Computed values

| Compound | Space group | System | Theory | Remark | Surface energy [J/m²] |
|---|---|---|---|---|---|
| monoclinic Ca₂BiF(001) slab | P2₁/c | 10.3 Å thick film | r²SCAN+D3(BJ)-ATM | - | 0.47 |
| rhombohedral ordered In₀.₅Al₀.₅Sb(112̄0) slab | R3m | 11.2 Å thick film | PET-OMat-S+D3(BJ) (machine-learned potential) | - | 0.61 |
| tetragonal AgSnBi(100) slab | I4mm | 5.0 Å thick film | DFT-PBEsol | - | 0.56 |
| tetragonal VW₄Si₃(100) slab | I4/mcm | 9.6 Å thick film | DFT-PBEsol | - | 3.26 |
| tetragonal AgCuTeO(100) slab | P4/nmm | 7.5 Å thick film | DFT (LDA) | doubtful: it includes the strain energy of another functional's geometry | 0.32 |
| CoNi2Zn | R-3m | (10-10) surface, 4.3 Å film | SevenNet-l3i5 (machine-learned potential) | - | 1.59 |
| tetragonal LaIrSbO(100) slab | P4/nmm | 8.4 Å thick film | SevenNet-0 (machine-learned potential) | - | 0.95 |
| monoclinic Sc₂Zr₃C₄(110) slab | C2/m | 12.5 Å thick film | PET-OMat-S (machine-learned potential) | - | 2.52 |
| tetragonal Ba₂InO₄(100) slab | I4/mmm | 10.5 Å thick film | DFT-r2SCAN | - | 0.84 |
| monoclinic In₂HfSiO₇(010) slab | Cm | 8.8 Å thick film | DFT-PBEsol | - | 1.01 |
| SrZnBiH | P3m1 | (11-20) surface, 13.5 Å film | DFT-r2SCAN | - | 0.57 |
| tetragonal BaAg₃In(100) slab | I4mm | 5.0 Å thick film | DFT-HSE06 | doubtful: it includes the strain energy of another functional's geometry | 0.58 |
| UBC | Cmcm | (100) surface, 3.6 Å film | DFT-r2SCAN | - | 2.55 |
| rhombohedral ScVO₃(112̄0) slab | R3̄ | 10.3 Å thick film | DFT-PBEsol | - | 1.39 |
| monoclinic Ba₂In₂O₅(001) slab | C2/m | 17.8 Å thick film | r²SCAN+D3(BJ)-ATM | - | 1.18 |
| LaY2In | I-4m2 | (100) surface, 9.5 Å film | r²SCAN+SOC | doubtful: it includes the strain energy of another functional's geometry | 0.89 |